* BeHgZn2Te4 (I-4), neutral Li interstitial, 32-atom cell: r2SCAN meta-GGA greatest distance moved by any host atom 0.374 Å
* LaV₆Sn₆ intermetallic (P6/mmm, #191), (101̄1) facet, 8.4 Å thin film: BLYP electron work function 3.8 eV